Compound	Method	Remark	ΔE$_r$ (each adsorbed species calculated separately) [eV]
CH$_2$CO* → CH$_2$C* + O* on Mo(110)	RPBE//rev-vdW-DF2	not checked against measurements	-1.49
reaction (MeCp)* + O* → cyclo[C(CH2)CHCHCHCH]* + OH* on Ru(0001)	RPBE//rev-vdW-DF2	not checked against measurements	0.25